DFT results

compound; space group; system; theory; remark; result
gaseous GeClI; -; name: chloroiodogermylene; ωB97M-V without VV10//ωB97X-D3(BJ); -; dipole moment 1.93 D
the gas-phase protolysis NbCl5 + N2H4 → Nb(NH2NH)Cl4 + HCl; -; -; PBE0-D3(BJ)//ωB97X-D3(BJ); the same calculation in ωB97M-V missed its lab check on activation energies; transition-state enthalpy at 298 K (relative to the separated reactants, singlet path, step 2 of 2) -36.4 kJ/mol
the reaction CH3C(C)OH* → CH3C(C)O* + H* on Ru(0001); -; -; harmonic transition-state theory on RPBE//rev-vdW-DF2; -; "log10 of the forward rate constant in s⁻¹ (200 °C) 9.2; log10 of the forward rate constant in s⁻¹ (300 °C) 10.0; log10 of the forward rate constant in s⁻¹ (400 °C) 10.6; log10 of the backward rate constant in s⁻¹ (300 °C, per site at unit coverages) 9.2"
unmodified rhodium (111); -; ordered monolayer of the thiol C4H10S (R-SH → RS* + ½ H2, R = butyl), Γ = 5.36 molecules nm⁻², 1/cell; BEEF-vdW on rev-vdW-DF2 geometries; not checked against measurements; "reaction energy per molecule (from the uncoated surface and the gas, negative if favourable) -1.67 eV; work function of the uncoated surface 5.36 eV"
a-SiO2 (4.1 Si-CH3/nm²); -; etch step (*O)3Si(CH3) + HF(g) + HF(g) → (*O)2SiF(CH3) + *OH + HF(g) (HF breaking the Si-O back bond, with a second HF as the proton's relay), reacting Si initially has nearest neighbors O at 1.62, 1.64 and 1.67 Å and C at 1.85 Å and loses its bond to the one at 1.62 Å, 1.45 nm² cell; HSE06-D3(BJ)//r2SCAN+rVV10 with a CCSD(T) cluster correction; "r2SCAN+rVV10 missed its lab check on barriers; may include the release of crowding strain; one patch of a glass that a learned potential made; one site of one small amorphous model"; "activation barrier (from the adsorbed state) 1.00 eV; transition-state energy (relative to the separated reactants) 0.24 eV; reverse barrier (from the adsorbed products) 0.63 eV"
gaseous BMe2(NHMe); -; name: dimethyl(methylamino)borane; CCSD(T)//ωB97X-D3(BJ); -; vertical ionization energy 9.68 eV
Au; Fm-3m; fully relaxed (111)[-1-12] shear deformation; r²SCAN; past the first instability in r2SCAN; "stiffness of the softest long-wavelength acoustic wave (at 10.5% shear strain) -2.0 GPa; stiffness of the softest long-wavelength acoustic wave (at 12.2% shear strain) -3.7 GPa"
hydroxylated (-111) surface of monoclinic ZrO2, with 4.5 bridging OH groups per nm²; -; reaction Ru(tmm)(CO)3 → Ru(tmm)(CO)2* + CO (Ru(tmm)(CO)3 = tricarbonyl(trimethylenemethane)ruthenium), supercell area 1.33 nm², p_gas = 10 Pa; transition-state theory on optB88-vdW//r2SCAN+rVV10; r2SCAN+rVV10 missed its lab check on sticking probabilities; "Arrhenius activation energy of the reaction from the adsorbed state (250 °C) 1.42 eV; log10 of the rate constant of the reaction from the adsorbed state in s⁻¹ (250 °C) -1.0; log10 of the reverse rate constant in s⁻¹ (250 °C) 10.1; log10 of the reaction probability per collision (250 °C) -11.7"
near-interface Sn_In after H addition in a stack of amorphous Al2O3 on (001)-oriented bixbyite In2O3; -; depth into In2O3 (bixbyite) from interface 1: 0.9 Å; TASK; "one site in one model; one charge is only metastable; the same calculation in HSE06 missed its lab check"; transition level above valence band of bixbyite In2O3 (+2/0) 2.94 eV
amorphous InGaZnO_x (In/Ga/Zn molar ratio 1/3/2); -; "O atom (bonded to 1 In and 2 Ga; 3.95 Å from the defect) at interstitial H (charge +1; as a hydroxyl; nearest metals Ga at 2.5 Å, Ga at 2.6 Å, In at 2.9 Å, In at 3.3 Å and Zn at 3.5 Å)"; r²SCAN; "such values missed their lab check; a learned potential made the glass"; "quadrupole coupling C_Q of ¹⁷O 5.08 MHz; field-gradient asymmetry η 0.63"
pristine rutile SnO2(110); -; ligand transfer O* + SF4 → O-SF3* + F*, which hands F to a top Sn atom (originally bonded to 5 O), surface area of 1.29 nm² per cell; rev-vdW-DF2//r2SCAN+rVV10; "not checked against measurements; sensitive to the slab's thickness"; reaction energy (from the separated reactants to the product) -1.71 eV
4H-SiC; P63mc; B on Si's site next to O on C's site, 4H polytype, charge 0, spin 1/2, on the hexagonal site of C and the quasi-cubic site of Si, about Cs symmetry, nucleus: B with 3 C at 1.65 Å, part of the defect and with the most spin; PBEsol on HSE06 geometries; -; "isotropic ¹¹B hyperfine coupling a 23.3 MHz; axial ¹¹B hyperfine coupling b (A∥ = a + 2b) 13.0 MHz; quadrupole coupling eQVzz/h of ¹¹B 2.65 MHz; net spin on the atom (in its Voronoi cell) 0.196 electrons"